DFT results

1. TiC (Fm-3m), (211) surface, 15.9 Å slab, relaxed in the 1×1 cell, a cut that shares one atomic plane's atoms between the two sides, with C outermost on one side and Ti on the other: r2SCAN (remark: may depend on the slab's thickness; r2SCAN probably overstates the clean faces' magnetism; the clean faces are a reconstruction, which may need heat to form) work function (on the side cut with C outermost) 4.7 eV, work function (on the side cut with Ti outermost) 3.3 eV